The (0001) surface of TiTa2Au2C2 (space group R-3m) was studied in r2SCAN, where its workfunction equals 4.22 eV.
Within PBEsol, HfZn (1 1 0) (space group Pm-3m) is found to have a workfunction of 4.31 eV.
The (103) surface of NaLi5Ni6Sn6 (space group P21/m) (no spin) was studied in r2SCAN, where its workfunction equals 3.56 eV.
Within r2SCAN+rVV10, CuHgCdTe3 (1 1 -8) (space group C2/m) is found to have a workfunction of 5.02 eV.
The (311) surface of Co3SbTe2 (space group Cmcm) was studied in r2SCAN, where its workfunction equals 4.72 eV.
Within r2SCAN, Cu3Al2 (0 1 0) (space group Cmcm) is found to have a workfunction of 4.53 eV.
Ga2Ti4N3 (01-15) (space group P-3m1) was studied in r2SCAN, where its workfunction equals 3.58 eV.
The (0001) surface of Y2Zr7O2N8 (space group R-3m) was studied in r2SCAN, where its workfunction equals 5.36 eV.
rutile VO2 (1 1 0) was studied in r2SCAN, where its workfunction equals 5.77 eV. In experiments on VO2 (P21/c), the work function is 4.81 eV.
Cr3Ir2Au2 (0 0 1) (space group I4/mmm) was studied in PBEsol, where its workfunction equals 4.62 eV.
Ta2BS2 (0001) (space group R-3m) was studied in PBEsol, where its workfunction equals 5.59 eV.
Ti2B (3 3 1) (space group Fm-3m) was studied in r2SCAN, where its workfunction equals 3.16 eV.
Na5Ta12N20 (1 0 1) (space group C2/m) was studied in r2SCAN, where its workfunction equals 3.00 eV.
The (0001) surface of Hf2Zr5B4N4 (space group R-3m) was studied in PBEsol, where its workfunction equals 4.66 eV.
The (110) surface of Fe4Ni5Al10 (space group I4/m) was studied in r2SCAN, where its workfunction equals 4.34 eV.
Within r2SCAN, the (112) surface of TbNiRhAs2 (space group P4/nmm) (no spin) is found to have a workfunction of 4.20 eV.
Within r2SCAN, Cr2Al (1 0 5) (space group I4/mmm) is found to have a workfunction of 4.29 eV.
CuBi2Sb2 (01-18) (space group R-3m) was studied in r2SCAN+D4, where its workfunction equals 4.24 eV.
Ca3La2Ge5 (0 1 0) (space group Cmcm) was studied in r2SCAN, where its workfunction equals 2.13 eV.
Within r2SCAN, LaCrB4 (0 1 0) (space group Pbam) is found to have a workfunction of 3.32 eV.
Ti4Ge2C3 (0001) (space group R-3m) was studied in r2SCAN, where its workfunction equals 5.55 eV.
Within r2SCAN, Zr5Hg4C4 (0001) (space group P-3m1) is found to have a workfunction of 4.31 eV.
Within r2SCAN, Ac3O4 (0001) (space group P-3m1) is found to have a workfunction of 3.31 eV.
Within r2SCAN, the (001) surface of Ba2Ir3O10 (space group C2/m) is found to have a workfunction of 4.90 eV.